Calculated properties

PET-MAD-S 1.6 (machine-learned potential) run on hexagonal NbHfC₂ (P-6m2, #187), (11-20) surface plane, 8.0 Å thick film finished: specific surface energy = 3.60 J/m^2
PBEsol run on hexagonal CdTe, (11-20) surface plane, 9.2 Å thick film finished: specific surface energy = 0.24 J/m^2
EAM (force field) run on Al2Cu (Cmcm), (010) surface, 5.8 Å film finished: specific surface energy = 1.33 J/m^2
PBEsol run on rhombohedral AgCo (R-3m, #166), (11-20) surface plane, 5.3 Å thick film finished: specific surface energy = 1.44 J/m^2